Computed values

formula	system	method	d(Ti–F) for the bond broken by the reaction [Å]	Mayer bond order (MBO) of the Ti–F bond cleaved during the reaction	d(Si–H) for the bond broken by the reaction [Å]	Mayer bond order (MBO) of the Si–H bond cleaved during the reaction	d(Ti–H) for the bond formed by the reaction [Å]	Mayer bond order (MBO) of the Ti–H bond created during the reaction
post-reaction complex for the gas-phase ligand metathesis TiH3F + SiH4 → TiH4 + SiH3F	multiplicity: singlet	ωB97X-D3(BJ)	3.67	0.02	3.36	0.00	1.70	0.96